Calculated properties

isolated Mo adatom on Al(111) with 25% Mn in the top layer | PBEsol (remark: the adatom is metastable, as it's lower once it enters or rearranges the surface; the adatom is partly embedded, or the surface buckles under it; the added element's arrangement is assumed) | shortest distance to an Mn atom at the most stable adsorption site 2.13 angstrom | vertical distance above the outermost atom of the clean surface, at the minimum-energy site 0.83 angstrom | atoms-in-molecules (AIM) charge at the lowest-energy site -1.18 e | magnitude of the adatom's Hirshfeld magnetic moment (spin only) at the lowest-energy site 0.32 μB